Formula; System; Functional; Remark; Thermodynamic charge transition level ε(0/-2) referenced to the In0.5Ga0.5As valence band maximum [eV]; Thermodynamic charge transition level ε(-1/-2) referenced to the In0.5Ga0.5As valence band maximum [eV]
As_Ga near the Al2O3/In0.5Ga0.5As(001) interface with As termination of the In0.5Ga0.5As; 5.4 Å into the In0.5Ga0.5As from interface 2, the lower As-terminated (001) face of In0.5Ga0.5As against Al2O3, at a site bonded to 4 As; r2SCAN; "one site in one model; one charge is only metastable; not converged with the cell's size; the same calculation in HSE06 missed its lab check"; 0.68; 0.46